the (001) ZnO surface (Pnma) (slab thickness = 10.4 Å) was studied in DFT (LDA) (remark: doubtful: it includes the strain energy of another functional's geometry), where its surface energy equals 0.8 J/m².
The (10-11) surface of PtAg2 (P-3m1) (9.2 Å film) was studied in r2SCAN+SOC (remark: doubtful: it includes the strain energy of another functional's geometry), where its surface energy equals 1.5 J/m².
A Sn_Ga center in Hf3Co3Ga (Cmcm) (1 out of 6) was studied in DFT-r2SCAN, where its substitution energy equals 0.8 eV.
the (100) SrPdZnGe2 surface (I-4m2) (slab thickness = 8.5 Å) was studied in DFT-HSE06, where its calculated band gap equals 0.0 eV.
Within DFT-r2SCAN, Sr2Zn6In (P-3m1) is found to have a density of states within about 0.4 eV of the Fermi level of 0.413 states/eV per atom.
Within DFT-r2SCAN, CoAg2Cu3 (P-3m1) is found to have a volume of 13 Å³ per atom.
Within DFT-PBEsol, a (100) film of BaPt4Si4 (about 13 Å thick (on the ordered crystal's own axes), with Cu for the outermost Pt) is found to have a calculated band gap of 0.0 eV.
The (101) surface of Ti5In4Al (P4/mmm) (8.7 Å film) was studied in DFT (LDA), where its work function equals 3.9 eV.
The (010) surface of HfNb2MoC4 (C2/m) (7.9 Å film) was studied in AM05 (remark: doubtful: it includes the strain energy of another functional's geometry), where its surface energy equals 3.3 J/m².
Within DFT-HSE06, a neutral Mg vacancy in Mg2NiAl3 (P63/mmc) (36-atom cell) is found to have a density of states within about 0.4 eV of the Fermi level of 0.274 states/eV per atom.
Within DFT-r2SCAN, the (010) LaCo2Ga5 surface (Immm) (slab thickness = 10.2 Å) is found to have a mean distance to the nearest neighbour of 2.420 Å, a distance between the film's outermost nuclei of 9.287 Å and a shortest distance between two atoms of 2.253 Å.
Within HISS, a (001) slab of AgFeO2 (ca. 10 Å thick, in the ordered crystal's own setting) (remark: doubtful: the run may have ended in a false, metastable or unconverged electronic or spin state) is found to have a largest spin moment on one atom of 2.587 μB.